According to r2SCAN meta-GGA, C14 PuOs₂ has a number of electrons in occupied 6d states per Pu atom of 2.6, a centre of gravity of the occupied Pu 6d states with respect to the Fermi energy of -3.16 eV, a number of electrons in occupied 5f states per Pu atom of 5.2, a centre of gravity of the occupied Pu 5f states with respect to the Fermi energy of -1.35 eV, a number of electrons in occupied 5d states per Os atom of 6.8 and a centre of gravity of the occupied Os 5d states with respect to the Fermi energy of -3.03 eV. At the r2SCAN meta-GGA level, Hf₆TiSb₂ in P6̄2m shows a number of electrons in occupied 5d states per Hf atom of 3.1, a centre of gravity of the occupied Hf 5d states with respect to the Fermi energy of -2.01 eV, a number of electrons in occupied 3d states per Ti atom of 3.0, a centre of gravity of the occupied Ti 3d states with respect to the Fermi energy of -1.62 eV, a number of electrons in occupied 5s states per Sb atom of 1.4 and a centre of gravity of the occupied Sb 5s states with respect to the Fermi energy of -10.74 eV. At the r2SCAN meta-GGA level, Mg₈In₂Ga in Immm shows a number of electrons in occupied 4p states per Ga atom of 3.9 and a centre of gravity of the occupied Ga 4p states with respect to the Fermi energy of -2.53 eV. At the r2SCAN+rVV10 level, CsSnBrCl₂ in I4/mcm shows a number of electrons in occupied 5p states per Cs atom of 6.0, an occupied Cs 5p band center relative to the valence band maximum of -9.02 eV, a number of electrons in occupied 5s states per Sn atom of 1.9, an occupied Sn 5s band center relative to the valence band maximum of -6.15 eV, a number of electrons in occupied 5p states per Sn atom of 1.4 and a number of electrons in occupied 4p states per Br atom of 5.5. At the r2SCAN meta-GGA level, La₃ZnGa in Cmcm shows a number of electrons in occupied 5d states per La atom of 2.4, a centre of gravity of the occupied La 5d states with respect to the Fermi energy of -1.42 eV, a number of electrons in occupied 4f states per La atom of 0.1, a centre of gravity of the occupied La 4f states with respect to the Fermi energy of -0.84 eV, a number of electrons in occupied 3d states per Zn atom of 9.9 and a centre of gravity of the occupied Zn 3d states with respect to the Fermi energy of -7.27 eV. At the r2SCAN meta-GGA level, LiBaBS3 in P21/c shows a number of electrons in occupied 5p states per Ba atom of 6.0, an occupied Ba 5p band center relative to the valence band maximum of -12.37 eV, a number of electrons in occupied 2p states per B atom of 2.3, a number of electrons in occupied 3p states per S atom of 4.9 and an occupied S 3p band center relative to the valence band maximum of -2.19 eV. According to r2SCAN meta-GGA, LaTiB₄ in P6/mmm has a number of electrons in occupied 2p states per B atom of 2.5 and a centre of gravity of the occupied B 2p states with respect to the Fermi energy of -3.89 eV. At the r2SCAN+rVV10 level, C₆H₁₀N₂Na₂O₁₀S₂Zn in P2₁/c shows a number of electrons in occupied 2p states per N atom of 4.1, an occupied N 2p band center relative to the valence band maximum of -5.11 eV, a number of electrons in occupied 1s states per H atom of 0.6, an occupied H 1s band center relative to the valence band maximum of -5.97 eV, a number of electrons in occupied 3p states per S atom of 1.4 and an occupied S 3p band center relative to the valence band maximum of -6.92 eV. At the r2SCAN meta-GGA level, PtAgAu6 in P4/mmm shows a number of electrons in occupied 5d states per Pt atom of 9.2, a centre of gravity of the occupied Pt 5d states with respect to the Fermi energy of -2.32 eV, a number of electrons in occupied 4d states per Ag atom of 9.9, a centre of gravity of the occupied Ag 4d states with respect to the Fermi energy of -4.51 eV, a number of electrons in occupied 5d states per Au atom of 9.8 and a centre of gravity of the occupied Au 5d states with respect to the Fermi energy of -4.17 eV. According to r2SCAN meta-GGA, MgIn₃Ga₄ in C2/m has a number of electrons in occupied 5s states per In atom of 1.2, a centre of gravity of the occupied In 5s states with respect to the Fermi energy of -4.91 eV, a number of electrons in occupied 5p states per In atom of 1.8, a centre of gravity of the occupied In 5p states with respect to the Fermi energy of -3.33 eV, a number of electrons in occupied 4s states per Ga atom of 1.3 and a centre of gravity of the occupied Ga 4s states with respect to the Fermi energy of -5.61 eV. At the r2SCAN+rVV10 level, BaAg₂AlTe₄ in I4̄2m shows a number of electrons in occupied 4d states per Ag atom of 9.9, a centre of gravity of the occupied Ag 4d states with respect to the Fermi energy of -4.11 eV, a number of electrons in occupied 5p states per Ba atom of 6.0, a centre of gravity of the occupied Ba 5p states with respect to the Fermi energy of -13.17 eV, a number of electrons in occupied 3p states per Al atom of 1.9 and a number of electrons in occupied 5s states per Te atom of 1.8. According to r2SCAN+U, CrTa3(PO4)6 in R3 has a number of electrons in occupied 2p states per O atom of 5.0 and an occupied O 2p band center relative to the valence band maximum of -3.77 eV. According to r2SCAN+rVV10, Cs₂RbInSb₂ in Ibam has a number of electrons in occupied 5p states per Cs atom of 6.0, an occupied Cs 5p band center relative to the valence band maximum of -9.65 eV, a number of electrons in occupied 4p states per Rb atom of 6.0, an occupied Rb 4p band center relative to the valence band maximum of -12.15 eV, a number of electrons in occupied 5s states per In atom of 1.2 and an occupied In 5s band center relative to the valence band maximum of -5.14 eV. According to r2SCAN meta-GGA, ZrNb₂As in Cmcm has a number of electrons in occupied 4p states per As atom of 3.6 and a centre of gravity of the occupied As 4p states with respect to the Fermi energy of -4.51 eV. At the r2SCAN meta-GGA level, RbTl(H₂PO₄)₂ in P2₁ shows a number of electrons in occupied 1s states per H atom of 0.4, an occupied H 1s band center relative to the valence band maximum of -7.63 eV, a number of electrons in occupied 3p states per P atom of 1.1, an occupied P 3p band center relative to the valence band maximum of -5.17 eV, a number of electrons in occupied 2p states per O atom of 5.0 and an occupied O 2p band center relative to the valence band maximum of -2.87 eV. At the r2SCAN meta-GGA level, U₂W₃Si₄ in P2₁/c shows a number of electrons in occupied 6d states per U atom of 3.1, a centre of gravity of the occupied U 6d states with respect to the Fermi energy of -3.56 eV, a number of electrons in occupied 5f states per U atom of 2.9, a centre of gravity of the occupied U 5f states with respect to the Fermi energy of -0.82 eV, a number of electrons in occupied 5d states per W atom of 5.1 and a centre of gravity of the occupied W 5d states with respect to the Fermi energy of -2.81 eV. At the r2SCAN meta-GGA level, Sc3PdAl3Si2 in P-62m shows a number of electrons in occupied 3p states per Si atom of 3.2 and a centre of gravity of the occupied Si 3p states with respect to the Fermi energy of -3.48 eV. At the r2SCAN meta-GGA level, LiP₅ in Pna2₁ shows a number of electrons in occupied 3p states per P atom of 3.4 and an occupied P 3p band center relative to the valence band maximum of -3.73 eV. At the r2SCAN meta-GGA level, YMn₂Pd₉ in P4/mmm shows a number of electrons in occupied 4d states per Y atom of 2.0, a centre of gravity of the occupied Y 4d states with respect to the Fermi energy of -2.88 eV, a number of electrons in occupied 3d states per Mn atom of 5.4, a centre of gravity of the occupied Mn 3d states with respect to the Fermi energy of -2.95 eV, a number of electrons in occupied 4d states per Pd atom of 9.4 and a centre of gravity of the occupied Pd 4d states with respect to the Fermi energy of -2.63 eV. According to r2SCAN meta-GGA, Sr₂Ir₄Sn₃Sb in P4̄m2 has a number of electrons in occupied 5s states per Sb atom of 1.6, a centre of gravity of the occupied Sb 5s states with respect to the Fermi energy of -10.24 eV, a number of electrons in occupied 5p states per Sb atom of 3.4 and a centre of gravity of the occupied Sb 5p states with respect to the Fermi energy of -4.09 eV. According to r2SCAN+rVV10, C₈H₈N₈S₂Zn in P1̄ has a number of electrons in occupied 1s states per H atom of 0.7, an occupied H 1s band center relative to the valence band maximum of -6.71 eV, a number of electrons in occupied 3p states per S atom of 4.3 and an occupied S 3p band center relative to the valence band maximum of -1.66 eV. According to r2SCAN meta-GGA, Li₄Ge₅O₁₂ in P1̄ has a number of electrons in occupied 4s states per Ge atom of 0.6, an occupied Ge 4s band center relative to the valence band maximum of -7.31 eV, a number of electrons in occupied 4p states per Ge atom of 1.0, an occupied Ge 4p band center relative to the valence band maximum of -4.29 eV, a number of electrons in occupied 2p states per O atom of 5.1 and an occupied O 2p band center relative to the valence band maximum of -2.44 eV. According to r2SCAN meta-GGA, Sr2Zn4AlSi3 in P-4m2 has a number of electrons in occupied 3d states per Zn atom of 9.9, a centre of gravity of the occupied Zn 3d states with respect to the Fermi energy of -7.82 eV, a number of electrons in occupied 3p states per Al atom of 2.8, a centre of gravity of the occupied Al 3p states with respect to the Fermi energy of -3.24 eV, a number of electrons in occupied 3p states per Si atom of 3.9 and a centre of gravity of the occupied Si 3p states with respect to the Fermi energy of -2.93 eV. According to r2SCAN meta-GGA, ZrTaRu₂ in P4/mmm has a number of electrons in occupied 4d states per Zr atom of 2.9, a centre of gravity of the occupied Zr 4d states with respect to the Fermi energy of -3.53 eV, a number of electrons in occupied 5d states per Ta atom of 3.7, a centre of gravity of the occupied Ta 5d states with respect to the Fermi energy of -3.50 eV, a number of electrons in occupied 4d states per Ru atom of 7.3 and a centre of gravity of the occupied Ru 4d states with respect to the Fermi energy of -3.43 eV.